First-principles data

Mn2IrPd in P4/mmm by r2SCAN → average volume per atom 14.2 A^3/atom
NiIn4C2 (nickel indium carbide) in No. 147 by r2SCAN → average volume per atom 19.2 A^3/atom